| Compound | Space group | Case | experimental value | Theory | Calculated band gap [eV] |
|---|---|---|---|---|---|
| GeBiSbTe₄ | R3m | -2% equibiaxial strain in (0001) | unstrained GeBiSbTe4 (trigonal, R-3m): band gap = 0.2 eV | DFT-HSE06 | 0.3 |